Simulation summary

Calculations on the reaction OH* → H* + O* on Mo(111) with harmonic transition-state theory on r²SCAN+rVV10//rev-vdW-DF2 (remark: the same calculation in rev-vdW-DF2 missed its lab check on barriers) yield a decadic logarithm of the forward rate coefficient in s⁻¹ at 200 °C of 4.5, a decadic logarithm of the forward rate coefficient in s⁻¹ at 300 °C of 6.0, a decadic logarithm of the forward rate coefficient in s⁻¹ at 400 °C of 7.1 and a log10 of the reverse rate constant in s⁻¹ at 300 °C, per site at unit coverages of -0.3.